DFT results

r2SCAN run on trirutile ZnTa2O6 finished: static permittivity = 40; vs lab value: ZnTa2O6 (Pbcn): static permittivity = 38 (ceramic, microwave frequency)
r2SCAN+rVV10 run on Cu3ZrSe3 (P-1, triclinic) finished: bulk modulus = 71 GPa
r2SCAN run on Ruddlesden-Popper Sr2TiO4 (I4/mmm) finished: density = 5.01 g/cm³, energy above competing phases = -11 meV/atom, cohesive energy = 6.15 eV/atom; vs lab value: density = 4.7 g/cm³
r2SCAN+U+rVV10 run on CaCu2O4 (I41/amd, tetragonal) finished: volume = 13 Å³/atom